r2SCAN predicts that ordered LiTa<sub>0.25</sub>Nb<sub>0.75</sub>O<sub>3</sub> in R3, no. 146 (remark: doubtful) has an average electron effective mass of 1.32 m_e.
r2SCAN predicts that B<sub>2</sub>NP in R3m, no. 160 has an average electron effective mass of 0.40 m_e.
r2SCAN+D4 predicts that Sb2S3 in R-3m has an average electron effective mass of 0.22 m_e.
PBEsol predicts that ordered MgSn<sub>0.5</sub>Si<sub>0.5</sub>N<sub>2</sub> in I-4, no. 82 has an average electron effective mass of 0.25 m_e.
PBEsol predicts that Te2TiO6 in P21/c (remark: doubtful) has an average electron effective mass of 1.30 m_e.
PBE gives GeO<sub>2</sub> in P6<sub>3</sub>22, no. 182 an average electron effective mass of 0.45 m_e.
LDA predicts that Hf4Te3SO20 in Pm has an average electron effective mass of 0.85 m_e.
LDA gives a nanosheet of GeCrTe<sub>3</sub> in R-3, no. 148 (2 layers) (remark: doubtful: the gap is so narrow that the bands may be inverted) an average electron effective mass of 0.74 m_e.
PBEsol gives ordered Sr<sub>0.25</sub>Ca<sub>0.75</sub>O in C2/m, no. 12 (remark: doubtful) an average electron effective mass of 0.54 m_e.
optB88-vdW predicts that HfTiCl8 in P2 (remark: doubtful) has an average electron effective mass of 4.57 m_e.
PBEsol predicts that Ca<sub>3</sub>AsPO<sub>8</sub> in R3m, no. 160 has an average electron effective mass of 0.50 m_e.
optB86b-vdW predicts that LaOI in P4/nmm, no. 129 has an average electron effective mass of 0.85 m_e.